{"formula": "(11-20)-oriented Al2C2NbTi3 surface", "sg": "P3m1", "case": "7.7-Å-thick slab", "xc": "PBE", "electron work function [eV]": 3.30}
{"formula": "CoNiAl2", "sg": "Pmma", "case": "(100) surface, 8.1 Å film", "xc": "PBE", "electron work function [eV]": 4.82}
{"formula": "GeMnPd", "case": "(10-10)-oriented slab, roughly 10 Å in thickness, outermost Pd sites occupied by Pt", "xc": "RPBE", "electron work function [eV]": 4.53}
{"formula": "(100)-oriented B11 CuTi surface", "case": "4.7-Å-thick slab", "xc": "r2SCAN", "electron work function [eV]": 3.67}
{"formula": "delta-Al3Ni2", "sg": "P-3m1", "case": "(0001) surface, 9.7 Å film", "xc": "PBEsol", "electron work function [eV]": 4.08}
{"formula": "TiTaSi2", "sg": "Immm", "case": "(100) surface, 5.4 Å film", "xc": "PBE", "electron work function [eV]": 4.15}
{"formula": "(101)-oriented As2Cu2Sr surface", "sg": "I4/mmm", "case": "11.6-Å-thick slab", "xc": "RPBE", "electron work function [eV]": 4.48}
{"formula": "(100)-oriented ordered PtGe0.5Si0.5 surface", "sg": "Pmn21", "case": "7.3-Å-thick slab", "xc": "rev-vdW-DF2", "electron work function [eV]": 5.00}
{"formula": "(100)-oriented Pb2Se3Sn surface", "sg": "Immm", "case": "10.7-Å-thick slab", "xc": "HSE06", "remark": "doubtful: the step to a band edge, which was taken from another method's bands, may not hold here", "electron work function [eV]": 4.20}
{"formula": "(100)-oriented Al3Hf2 surface", "sg": "Fdd2", "case": "9.5-Å-thick slab", "xc": "r2SCAN+rVV10", "electron work function [eV]": 4.04}
{"formula": "NbPtS6Sn", "sg": "Cm", "case": "nanosheet, N = 2 layers", "xc": "PBE", "remark": "doubtful", "electron work function [eV]": 5.16}
{"formula": "(100)-oriented Ni4TiW surface", "sg": "C2/m", "case": "15.7-Å-thick slab", "xc": "WC", "electron work function [eV]": 4.33}
{"formula": "(100)-oriented B3Ir2 surface", "sg": "C2/m", "case": "15.7-Å-thick slab", "xc": "PBE", "electron work function [eV]": 5.30}
{"formula": "(11-20)-oriented Ni2In-type AlZr2 surface", "case": "9.7-Å-thick slab", "xc": "PBE", "electron work function [eV]": 3.66}
{"formula": "GaSe", "case": "point defect Sn_{Ga} in a sheet, 1 in every 18 substituted", "xc": "PBEsol+D3", "remark": "doubtful", "electron work function [eV]": 4.01}
{"formula": "MnRh", "case": "(110) film, about 8 Å thick", "xc": "PBEsol", "electron work function [eV]": 4.67}
{"formula": "(100)-oriented PdPtW surface", "sg": "Imm2", "case": "6.9-Å-thick slab", "xc": "r2SCAN", "electron work function [eV]": 4.90}
{"formula": "(001)-oriented GeSiW surface", "sg": "Cmcm", "case": "11.5-Å-thick slab", "xc": "LDA", "electron work function [eV]": 4.61}
{"formula": "(001)-oriented rock-salt SbTh surface", "case": "18.9-Å-thick slab", "xc": "r2SCAN", "electron work function [eV]": 3.39}
{"formula": "(001)-oriented orthorhombic CuS surface", "case": "13.7-Å-thick slab", "xc": "PBE", "electron work function [eV]": 3.74}
{"formula": "Mg3Zn2O5", "sg": "C2/m", "case": "(100) surface, 4.3 Å film", "xc": "PBEsol", "electron work function [eV]": 5.24}
{"formula": "Ta6Mo", "sg": "C2/m", "case": "(001) surface, 7.2 Å film", "xc": "RPBE", "electron work function [eV]": 3.12}
{"formula": "ullmannite (NiSSb)", "case": "(001)-oriented surface, 8.8-Å-thick slab", "xc": "PBEsol", "electron work function [eV]": 4.60}
{"formula": "(11-20)-oriented AuIrSn2Zr2 surface", "sg": "R3m", "case": "9.0-Å-thick slab", "xc": "LDA", "electron work function [eV]": 4.41}